Simulation summary

formula & system & theory & remark & result \\
\hline
bare Mo(110) & reaction MoO2Cl2 → MoO2Cl* + Cl* at a full inhibitor layer of pinacolborane (bound by HBpin → BC6H12O2* + ½ H2; 2.6 per nm²), less one molecule per cell,, 1.54 nm² cell, gas at 10 Pa & transition-state theory on optB88-vdW//r2SCAN+rVV10 & not checked against measurements; the product can fall back, so it assumes a further step that takes 1 s; with estimated vibrations & log10 of the site-normalized net reaction rate in s⁻¹ at 250 °C, with competing channels neglected 0.1; log10 of the site-normalized net reaction rate in s⁻¹ at 400 °C, with competing channels neglected 0.1; log10 of the site-normalized net reaction rate in s⁻¹ at 550 °C, with competing channels neglected 0.1 \\
O-precovered W(110) (θ = 0.5 ML, threefold hollows, 2×1 structure) & MoCl5 adsorbed, surface cell area 1.13 nm² & RPBE//r2SCAN+rVV10 & not checked against measurements & molecular ΔE$_{ads}$ (negative for binding) -0.65 eV \\
amorphous HfO2 with 6.7 OH per nm² & reaction [C7H5O2]* + Hf(NMe2)4 → NMe2* + [C7H5O2]Hf(NMe2)3* (Hf(NMe2)4 = tetrakis(dimethylamido)hafnium) at a full inhibitor layer of benzoic acid (bound by PhCOOH + OH* → C7H5O2* + H2O; 5.0 per nm²), less one molecule per cell,, 1.19 nm² cell, gas at 10 Pa & transition-state theory on r2SCAN+rVV10 & not checked against measurements; from a constrained structure, not a true saddle; one patch of a glass that a learned potential made; with estimated vibrations & log10 of the first-order pre-exponential factor for reaction of the adsorbed species in s⁻¹ at 250 °C 7.5; base-10 logarithm of the unimolecular rate constant from the adsorbed state in s⁻¹ at 250 °C -27.6 \\
amorphous InGaZnO$_4$ with 6.9×10¹⁴ OH/cm² & reaction O-H* + HfCp(NMe2)3 → O-Hf(C5H5)(NMe2)2* + HNMe2 (HfCp(NMe2)3 = (cyclopentadienyl)tris(dimethylamido)hafnium), 1.16 nm² supercell, gas pressure 10 Pa & transition-state theory on HSE06-D3(BJ)//r2SCAN+rVV10 & r2SCAN+rVV10 missed its lab check on sticking probabilities; a lower path may exist; one patch of a glass that a learned potential made; the slab has a lower form; with estimated vibrations & base-10 logarithm of the unimolecular rate constant from the adsorbed state in s⁻¹ at 250 °C 3.3 \\
Si$_{0.5}$Ge$_{0.5}$(100)-(2×1):H (1 H per dimer atom) & reaction MoF6 → MoF5* + F* (opening one of the surface's Si-Ge bonds), surface cell area 1.22 nm² & rev-vdW-DF2//r2SCAN+rVV10 & r2SCAN+rVV10 missed its lab check on barriers; a spin crossing wasn't calculated; from a constrained structure, not a true saddle; its electronic state is in doubt; one random arrangement of the alloy; the path was followed in a higher electronic state & ΔE‡ relative to the separated reactants 0.41 eV \\
methyl-functionalized amorphous SiO$_2$ (model of SiOCH) with 2.8 Si-CH$_3$/nm² and 1.4 OH/nm² & reaction [C9H17N2]* + Ru(tmm)(CO)3 → [C9H17N2]Ru(tmm)(CO)2* + CO (Ru(tmm)(CO)3 = tricarbonyl(trimethylenemethane)ruthenium) at a full inhibitor layer of 1,3-diisopropylimidazol-2-ylidene (bound by IiPr + H* → C9H17N2*; 0.7 per nm²), surface cell area 1.45 nm² & rev-vdW-DF2//r2SCAN+rVV10 & not checked against measurements; a higher saddle may lie on the way; from a constrained structure, not a true saddle; one patch of a glass that a learned potential made; the slab may have a lower form & ΔE‡ relative to the separated reactants 2.03 eV; activation barrier from the adsorbed state 2.54 eV \\
pristine Ru(0001) & reaction Ru(tmm)(CO)3 → C7H5O3Ru* + H* (by C-H scission; Ru(tmm)(CO)3 = tricarbonyl(trimethylenemethane)ruthenium) at a full inhibitor layer of butylphosphonic acid (bound by BuPO3H2 → PC4H10O3* + ½ H2; 5.7 per nm²), less one molecule per cell,, 1.57 nm² supercell, gas pressure 10 Pa & transition-state theory on r2SCAN+rVV10 & not checked against measurements; the reference layer relaxed to a lower form; the top may be a constrained point on the way into the layer; with estimated vibrations & base-10 logarithm of the unimolecular rate constant from the adsorbed state in s⁻¹ at 250 °C -5.4; common logarithm of the rate coefficient for the reverse process (per second) at 250 °C 6.0; log10 of the reactive sticking probability at 250 °C -19.4 \\
β-Si3N4(0001) with 6.0 Cl and 6.0 NH per nm² & reaction Cl* + HfCp(NMe2)3 → NMe2* + Hf(C5H5)Cl(NMe2)2 (HfCp(NMe2)3 = (cyclopentadienyl)tris(dimethylamido)hafnium), 1.50 nm² cell & ωB97M-V//r2SCAN+rVV10 & r2SCAN+rVV10 missed its lab check on barriers & activation barrier from the adsorbed state 2.60 eV; ΔE‡ relative to the separated reactants 1.87 eV \\